Calculations on mobile electrons in K3Ag3As2 (R-3m) with r2SCAN + spin-orbit coupling yield a Seebeck coefficient at 900 K and a carrier concentration of 1e+18 cm⁻³ of -591 μV/K, a Seebeck coefficient at 900 K and a carrier concentration of 1e+19 cm⁻³ of -397 μV/K, a Seebeck coefficient at 900 K and a carrier concentration of 1e+20 cm⁻³ of -225 μV/K and a Seebeck coefficient at 900 K and a carrier concentration of 1e+21 cm⁻³ of -98 μV/K. Calculations on hole carriers in PbSe (P6_3mc) with r2SCAN + spin-orbit coupling (remark: The undoped crystal's own electrons and holes change the coefficient by 10 μV/K or more up to 10¹⁸ per cm³ at 300 K, up to 10¹⁹ at 600 K and up to 10²⁰ at 900 K, and the second set's often at heavier doping and lower temperature too. Those values, of which some even have their sign reversed, hang on the gap, and on giving electrons and holes the same relaxation time. r2SCAN usually makes a gap too narrow. HSE06 gives these bands a gap of 0.11 eV) yield a Seebeck coefficient at 900 K and a carrier concentration of 1e+18 cm⁻³ of -36 μV/K, a Seebeck coefficient at 900 K and a carrier concentration of 1e+19 cm⁻³ of -7 μV/K and a Seebeck coefficient at 900 K and a carrier concentration of 1e+20 cm⁻³ of 132 μV/K. Calculations on hole carriers in AgCu2PSe4 (I-42m) with r2SCAN + spin-orbit coupling (remark: The undoped crystal's own electrons and holes change the coefficient by 10 μV/K or more up to 10¹⁸ per cm³ at 600 K and up to 10¹⁹ at 900 K, and the second set's often at heavier doping and lower temperature too. Those values, of which some even have their sign reversed, hang on the gap, and on giving electrons and holes the same relaxation time. r2SCAN usually makes a gap too narrow. HSE06 gives these bands a gap of 1.22 eV) yield a Seebeck coefficient at 900 K and a carrier concentration of 1e+18 cm⁻³ of -83 μV/K, a Seebeck coefficient at 900 K and a carrier concentration of 1e+19 cm⁻³ of 400 μV/K, a Seebeck coefficient at 900 K and a carrier concentration of 1e+20 cm⁻³ of 355 μV/K and a Seebeck coefficient at 900 K and a carrier concentration of 1e+21 cm⁻³ of 180 μV/K. With r2SCAN + spin-orbit coupling, we obtain for holes in MgZr(SO4)3 (R3c) (remark: The holes are so heavy that they may hop rather than move in bands, which the calculation assumes) a Seebeck coefficient at 900 K and a carrier concentration of 1e+18 cm⁻³ of 836 μV/K, a Seebeck coefficient at 900 K and a carrier concentration of 1e+19 cm⁻³ of 637 μV/K, a Seebeck coefficient at 900 K and a carrier concentration of 1e+20 cm⁻³ of 439 μV/K and a Seebeck coefficient at 900 K and a carrier concentration of 1e+21 cm⁻³ of 242 μV/K. Calculations on hole carriers in MnAlSi (I4mm) with HSE06 + spin-orbit coupling yield a Seebeck coefficient at 900 K and a carrier concentration of 1e+18 cm⁻³ of 804 μV/K, a Seebeck coefficient at 900 K and a carrier concentration of 1e+19 cm⁻³ of 606 μV/K, a Seebeck coefficient at 900 K and a carrier concentration of 1e+20 cm⁻³ of 409 μV/K and a Seebeck coefficient at 900 K and a carrier concentration of 1e+21 cm⁻³ of 222 μV/K. Calculations on holes in NaZr2(PO4)3 (R-3c) with HSE06 + spin-orbit coupling yield a Seebeck coefficient at 900 K and a carrier concentration of 1e+18 cm⁻³ of 729 μV/K, a Seebeck coefficient at 900 K and a carrier concentration of 1e+19 cm⁻³ of 531 μV/K, a Seebeck coefficient at 900 K and a carrier concentration of 1e+20 cm⁻³ of 333 μV/K and a Seebeck coefficient at 900 K and a carrier concentration of 1e+21 cm⁻³ of 140 μV/K. Calculations on hole carriers in CaLaBiTe (R3m) with HSE06 + spin-orbit coupling yield a Seebeck coefficient at 900 K and a carrier concentration of 1e+18 cm⁻³ of -89 μV/K, a Seebeck coefficient at 900 K and a carrier concentration of 1e+19 cm⁻³ of -42 μV/K, a Seebeck coefficient at 900 K and a carrier concentration of 1e+20 cm⁻³ of 144 μV/K and a Seebeck coefficient at 900 K and a carrier concentration of 1e+21 cm⁻³ of 67 μV/K. With HSE06 + spin-orbit coupling, we obtain for hole carriers in stannite Ag2ZnSnS4 a Seebeck coefficient at 900 K and a carrier concentration of 1e+18 cm⁻³ of 729 μV/K, a Seebeck coefficient at 900 K and a carrier concentration of 1e+19 cm⁻³ of 532 μV/K, a Seebeck coefficient at 900 K and a carrier concentration of 1e+20 cm⁻³ of 337 μV/K and a Seebeck coefficient at 900 K and a carrier concentration of 1e+21 cm⁻³ of 164 μV/K.